r²SCAN+rVV10 gives the reaction Ge-H* + HfCl4 → Ge-Cl* + HfHCl3 on Si0.5Ge0.5(100)-(2×1), with one H on each dimer atom (1.22 nm² cell) (remark: one random arrangement of the alloy) a dTS(Ge–Cl) of the bond formed in the reaction of 2.45 Å, a dTS(Hf–H) of the bond formed in the reaction of 1.88 Å, a Ge–H separation at the saddle point for the bond that breaks of 2.05 Å and a lower limit on the imaginary-mode wavenumber at the TS of 59 cm⁻¹.

PBE0-D3(BJ)//ωB97X-D3(BJ) predicts that the gas-phase dissociation tBuSH → CH3C(CH2)(CH3)SH + H (parent molecule: tert-butanethiol) (remark: not checked against measurements) has a bond strength (BDE, 0 K) of 4.11 eV.

HSE06 hybrid DFT gives La+W co-substituted HfO2 with the tetragonal P42/nmc structure (cation-site fractions: 12.5% La, 6.25% W) (cell and ions relaxed to zero stress, single Hf26La4W2O64 SQS cell) (remark: the same calculation in r2SCAN+rVV10 missed its lab check; the tetragonal cell is distorted, and is tetragonal only on average) a mean static dielectric constant at fixed strain of 35.9, a lowest eigenvalue of the clamped static dielectric tensor of 21.8, an intermediate principal value of the clamped static dielectric tensor of 40.7 and an ε_max^S (static, largest principal value) of 45.3.

r2SCAN meta-GGA predicts that an O atom (bonded to 1 In, 1 Ga and 1 Zn; 2.74 Å from the defect) at interstitial H (charge +1; as a hydroxyl; nearest metals Ga at 2.3 Å, Zn at 2.4 Å, Ga at 2.5 Å, Ga at 2.9 Å and In at 3.3 Å) in amorphous In-Ga-Zn oxide (In:Ga:Zn = 2:1:2) (remark: not checked against measurements; a learned potential made the glass; includes a lasting rearrangement of the glass; without the cell's charged background, about 0.2 eV higher per unit of positive charge; with the core hole its sign may differ) has an O 1s binding energy shift in the initial-state approximation, relative to the O mean in the pristine film of -0.10 eV and a ΔEB(O 1s, initial state) with respect to the same site in the defect-free cell of -0.01 eV.

RPBE ΔSCF on r²SCAN+rVV10 geometries gives a Ga atom (in C4H10Ga; bonded to 2 C, and to 2 Ni and Al of the surface) of reacted GaEt3 (split into C4H10Ga (on Al and Ni) and C2H5 (on Al and Ni)) on bare NiAl (110) substrate (adsorbed at a surface density of 1.08 × 10¹⁴ per cm²) (remark: not checked against measurements; other products may be lower) a core-level Ga 2p3/2 binding-energy shift (relative to Ga bonded to 3 C in gaseous GaEt3, after adding the adsorbate-free surface's work function) of -1.94 eV.

r²SCAN+rVV10 gives Ru(EtCp)2 adsorbed on bare RuO2(110) (molecularly adsorbed at 0.85 per nm²) (remark: the slab's magnetism is unchecked; the slab's magnetism is probably much exaggerated) a shortest bond from adsorbate C to surface Ru of 2.44 Å, a shortest bond from adsorbate H to surface Ru of 1.98 Å, a maximum change in C–H bond length upon adsorption of 0.029 Å, a largest C-C bond length change, adsorbed minus free molecule of 0.027 Å and a maximum change in Ru–C bond length upon adsorption of -0.023 Å.

one-shot HSE06 on r²SCAN+rVV10 orbitals and geometries gives a Pca2_1 ZrO2 (001) slab in vacuum (2 cation layers) (uncapped film with its in-plane lattice relaxed, polar direction c, areas of the unrelaxed cut, sides named by that cut's polarization) (remark: not checked against measurements) a relative energy of the parent bulk polymorph, referenced to bulk monoclinic P21/c of 62.4 meV per cation.

DFT-LDA predicts that Y,Ge-codoped polar orthorhombic (Pca2_1) Hf0.5Zr0.5O2 with Y on 6.25% and Ge on 3.12% of the cation sites and compensating vacancies on 1.56% of the O sites (at zero stress, single quasirandom Zr15Hf14Y2GeO63 supercell without domain walls, tensor axes: 1 long axis, 3 along P (P = 0 in fluorite)) (remark: not checked against measurements; functionals disagree widely) has a piezoelectric strain coefficient d33 of -2.5 pm/V and a clamped-film piezoelectric coefficient d33,f along c of -3.42 pm/V.

scalar-relativistic CCSD(T) predicts that the isolated neutral Ca–Pd diatomic system (lowest electronic state found, relative to the separated-atom limit) (remark: not checked against measurements) has an interaction energy at a separation of 1.3 Å of 28.38 eV, an interaction energy at a separation of 1.4 Å of 17.14 eV, an interaction energy at a separation of 1.5 Å of 9.919 eV, an interaction energy at a separation of 1.6 Å of 5.333 eV, an interaction energy at a separation of 1.8 Å of 0.632 eV and an interaction energy at a separation of 2 Å of -1.184 eV.

PBE0-D3(BJ)//ωB97X-D3(BJ) predicts that the gas-phase dissociation SiF3(OtBu) → SiF2(OtBu) + F (remark: not checked against measurements) has a bond strength (BDE, 0 K) of 6.77 eV.

PBE0-D3(BJ)//ωB97X-D3(BJ) gives the vapor-phase elimination of atomic H from AlH2(OH2) to give AlH(OH2) (remark: not checked against measurements; a structure keeps a stray imaginary mode) a bond strength (BDE, 0 K) of 2.33 eV.

DD-r²SCAN predicts that a Sr dopant on a Hf site in baddeleyite-type HfO2 (M_tot = 1 μ_B at q = +1, M_tot = 0 μ_B at q = 0, metastable state at q = 0) (remark: such barriers missed their lab check, and real ones can be far lower) has a classical electron capture barrier at charge +1 from the configuration coordinate diagram of 2.48 eV.

transition-state theory on r²SCAN+rVV10 gives the reaction [C5H9O2]* + HfCl4 → Cl* + [C5H9O2]HfCl3* at a full inhibitor layer of pivalic acid (bound by tBuCOOH → C5H9O2* + ½ H2; 3.8 per nm²) on clean Ru(0001) (1.57 nm² surface unit cell, gas-phase pressure of 10 Pa) (remark: not checked against measurements; from a constrained structure, not a true saddle; the top may be a constrained point on the way into the layer; with estimated vibrations) a log10 of the prefactor of the reaction from the adsorbed state in s⁻¹ at 250 °C of 12.6 and a log10(k/s⁻¹) from the adsorbed state at 250 °C of 2.5.

ωB97X-D3(BJ) gives gaseous SiCl2(SMe2) (name: dichloro(dimethyl sulfide)silicon) a zero-point energy of 2.227 eV.

PBE0-D3(BJ)//ωB97X-D3(BJ) gives the gas-phase ion-pair formation e⁻ + GeMe3(OH) → GeMe3⁺ + OH⁻ + e⁻ (remark: not checked against measurements) an Eth (thermochemical, 0 K) of 9.09 eV.

ωB97M-V//ωB97X-D3(BJ) gives the gas-phase ion-pair formation e⁻ + Al(OMe)2 → Al(OMe)⁺ + OCH3⁻ + e⁻ (remark: not checked against measurements) an Eth (thermochemical, 0 K) of 9.85 eV.

ωB97M-V/SMD//B3LYP-D4 gives Ge-Ge bond cleavage by HF in the germanium cluster model Ge(OH)3-GeH3 in water (3 additional explicit waters, etchant concentration 1 mol/L, associative mechanism, alternative to the lowest-energy path located) (remark: this method missed its lab check; ωB97M-V's barriers for Ge and SiGe are far above those from measured etch rates) a ΔG‡ at 25 °C (maximum rise in G from the reactants or any prior minimum) of 162.3 kJ/mol.

r²SCAN on r²SCAN+rVV10 geometries predicts that a surface O atom (bonded to 5 Al; 2.2 Å below the adsorbate-free surface's top heavy atom; one of 3 alike) beside the adsorbed product of the step SiMe3(NMe2) → SiMe3* + NMe2* on bare α-Al2O3(0001) (coverage 0.73 per nm²) (remark: the product may have lower forms) has a ground-state q_Bader(O) of -1.70 e, a q_Bader(O) with the core hole (hole charge included) of -0.99 e and a peak-to-peak variation of the initial-state oxygen 1s shift among like atoms of 0.17 eV.

HISS + transition-state theory with a kT/h prefactor predicts that a near-interface Si dangling bond with two Si and one O back-bonds at SiO2 on Si-strained Si0.75Ge0.25(001) (0.7 Å into the Si0.75Ge0.25 from interface 2, total charge 0, reaction: Si• + HF → Si-F + H) (remark: one path at one site in one model; the released atom ends up bonded, not free; not checked against measurements) has a log10(k_forward [s⁻¹]), ZPE included, at 125 °C of 2.0, a log10(k_forward [s⁻¹]), ZPE included, at 400 °C of 6.7, a log10 of the ZPE-corrected reverse rate constant in s⁻¹ at 125 °C of -8.7 and a log10 of the ZPE-corrected reverse rate constant in s⁻¹ at 400 °C of 0.4.

r2SCAN meta-GGA predicts that Si_Co substitutional defect at the coincidence-site interface of B20-type CoSi(001) and Ti-terminated TiN(111) (energetically preferred site, antisite coverage of one per 1.15 nm², surface unit cells matched 6:15, relative rotation 0°, 1.5% and -2.4% strain on TiN) (remark: an idealized interface, with no sites tried inside the TiN; the host has moments that may be an artifact; the interface was relaxed in a higher electronic state) has a d_min(Si-Si) from the antisite atom of 2.30 Å, a nearest-neighbor Si-Co distance from the antisite atom of 2.35 Å, a nearest-neighbor Si-Ti distance from the antisite atom of 2.48 Å, a Bader partial charge of the Si antisite defect atom of -0.34 e, a m_Hirshfeld(Si antisite) of 0.00 μB and a Voronoi-partitioned volume per atom for the Si antisite atom of 12.2 Å^3.

RPBE//r²SCAN+rVV10 predicts that the reaction H2O(g) → O(surface) + H2(g) on tungsten (110) surface, bare before adsorption, with 14.2 × 10¹⁴ O atoms/cm² adsorbed (0.85 nm² supercell) (remark: r2SCAN+rVV10 missed its lab check) has a coverage-averaged reaction energy, 0 → this coverage of -1.18 eV.

rev-vdW-DF2 with HSE06 band edges gives interstitial Na in zinc-blende InAs (F-43m) (with the pure elements as reservoirs) (remark: a lower state may be missing; not checked against measurements) a formation energy (EF = Eg/2) of -0.35 eV and a most stable charge state with the Fermi level at midgap of 1 e.

LAK on r²SCAN geometries gives a Zn atom (bonded to 4 O at 1.92 to 2.03 Å) in InGaZnO4 in a low-density amorphous state at 5.53 g/cm³ (pristine, quenched model 3) (remark: such values missed their lab check; a learned potential made the glass; the sign means little, as η is near 1) a ⁶⁷Zn quadrupole coupling C_Q (eQV_zz/h) of -15.0 MHz.

r²SCAN+rVV10 predicts that the reaction N-H* + SiMe3(NHSiMe3) → N-SiMe3* + SiMe3(NH2) (first ligand exchange) on β-Si3N4(0001) with 6.0 surface NH2 and 6.0 surface NH species per square nanometre (1.50 nm² supercell) (remark: not checked against measurements) has an adsorption energy prior to reaction, negative for binding of -0.64 eV, a reaction energy ΔE, separated reactants → separated products of -0.18 eV, an energy of reaction from isolated reactants to adsorbed products, before any product desorbs of -0.68 eV and an energy of desorption of the gaseous product of 0.50 eV.

r2SCAN meta-GGA gives a Zn atom (bonded to 4 O at 1.92 to 2.08 Å) in amorphous In-Zn-O with In:Zn = 1:5 (pristine, quenched model 2) (remark: such values missed their lab check; a learned potential made the glass) a ⁶⁷Zn quadrupole coupling C_Q (eQV_zz/h) of 22.1 MHz and a quadrupole asymmetry parameter η of 0.46.

DD-RSH-CAM predicts that a B dopant on an As site in As2Se3 (C2/m) (4i Wyckoff site, 6 Se neighbours, mean distance 2.69 Å) (remark: a further charge may be stable; a charge may not be stable; this method missed its lab check) has a most positive stable charge state of 0.00 e and a lowest stable charge state of -2 e.

r²SCAN+rVV10//rev-vdW-DF2 gives the bond scission of adsorbed PFO that gives PF* and O* on rhodium (111) (remark: not checked against measurements; the slab's lower magnetic state isn't used) a ΔrE for separately adsorbed species of 0.05 eV.

HISS predicts that an O dangling bond (backed by one Si) near the interface of SiO2 on Si0.5Ge0.5(001) strained to Si (5.5 Å into the amorphous SiO2 from interface 1) (remark: one site in one model; shallow levels aren't counted; a metastable neutral radical may be missing) has a thermodynamically stable charge state for all Fermi levels in the Si0.5Ge0.5 gap of -1 e.

r²SCAN on r²SCAN+rVV10 geometries predicts that the reaction P=O + NH3 → P(NH2)-OH of one molecule with one P=O bond in P-doped silica glass (PSG, atomic P/Si = 1/8, Si32P4O74 supercell) (at a representative 1.46 Å P=O bond, attack at the P of the PO₄ unit with bonds of 1.46, 1.55, 1.57 and 1.58 Å, double-bond O linked to 1 P) (remark: the same calculation in r2SCAN+rVV10 missed its lab check on reaction energies; the glass is a bond-switching model) has an energy change on reaction, starting from the free gas and the gas-free glass (negative when favoured) of 1.00 eV.

rev-vdW-DF2//r²SCAN+rVV10 predicts that the reaction Si2H6(g) → Si2H5* + H* (dissociative adsorption) at the two atoms of one dimer (bare Si and bare Si) on otherwise chlorine-covered silicon (001)-(2×1) surface (2.36 nm² supercell) (remark: not checked against measurements) has an adsorption energy prior to reaction, negative for binding of -0.69 eV and an E(product) − E(separated reactants) of -2.25 eV.

rev-vdW-DF2 predicts that CH3CCH3 adsorbed on Si-terminated tetragonal WSi2(112) has a shortest C–Si bond length between adsorbate and surface of 1.93 Å, a maximum C-H bond length within the adsorbate of 1.11 Å and a longest intra-adsorbate C-C bond length of 1.53 Å.

B2GP-PLYP-D3(BJ)//ωB97X-D3(BJ) predicts that dissociative electron attachment to gas-phase InFBr yielding F⁻ and InBr (remark: not checked against measurements) has an Eth (thermochemical, 0 K) of -0.69 eV.